Calculated properties

rev-vdW-DF2 run on C2Sn3 in No. 160 finished: calculated band gap = 0.00 eV
LDA (VWN)+SOC run on AgLuS2 in No. 166 finished: mean electron effective mass = 0.56 m_e
DFT (LDA) run on B5N6Sc in No. 189 finished: calculated smallest direct gap = 2.402 eV
PET-OMAD-S (machine-learned potential) run on MoN2Ti in No. 187 finished: bulk modulus = 297 GPa